First-principles data

r2SCAN+D3(BJ) predicts that a sheet of W2S3Te (space group C2/m) (2 layers) has an ionization potential of 4.41 eV.

LAK gives the (001) surface of GaAl4N5 (space group Immm) (21.7 Å film) an ionization potential of 4.75 eV.

DFT-r2SCAN predicts that a cadmium(II) oxide(0001) slab (space group P63/m) (film thickness 5.6 Å) has an ionization potential of 5.80 eV.

SOGGA gives a two-dimensional crystal of SnCd2Br6 (space group C2/m) (2L) an ionization potential of 6.21 eV.